Computed values

We ran transition-state theory on r2SCAN+rVV10 (no better than guessing on published processes) on the initial uptake of tricarbonyl(trimethylenemethane)ruthenium after the inhibitor N,N-dimethylaniline (100 Pa; a layer with a one-molecule gap in each cell wherever it stays) on clean TiN(100) vs. a-SiO₂ with 4.1 OH/nm² (precursor at 10 Pa) (remark: this method missed its lab check on sticking probabilities; first steps on ideal surfaces, not a film's selectivity; one patch of a glass that a learned potential made; the limits are for a further step that takes 1 s or no time; the reference surface relaxed to a lower form; the slab has a lower form; this approach missed its lab check on selectivity) and found that its lower limit of log10(uptake rate on TiN(100) / uptake rate on SiO₂) at 250 °C is 3.7, its lower limit of log10(uptake rate on TiN(100) / uptake rate on SiO₂) at 350 °C is -2.2, its upper limit of the base-10 logarithm of the uptake rate on TiN(100) relative to SiO₂ at 250 °C is 8.7 and its upper limit of the base-10 logarithm of the uptake rate on TiN(100) relative to SiO₂ at 350 °C is 9.4.